{"compound": "GaNi2Y2", "space_group": "Immm", "method": "DFT-r2SCAN", "remark": "without LO-TO splitting", "ω_max(Γ) [cm^-1]": 205}
{"compound": "Ag3AuSc2", "space_group": "P4mm", "method": "DFT-PBEsol", "V/N [Å³/atom]": 18.0}
{"compound": "HgLiSeI", "space_group": "R3m", "method": "mBJ", "electron effective mass [m₀]": 0.11}
{"compound": "SnAg2MgS4", "space_group": "P-42m", "method": "DFT-PBEsol", "c13 [GPa]": 54.56, "c33 [GPa]": 74.83, "c44 [GPa]": 22.05, "Poisson's ratio νH in the Hill approximation": 0.383, "polycrystalline longitudinal sound velocity [km s⁻¹]": 4.332, "polycrystalline shear wave velocity [km s⁻¹]": 1.888}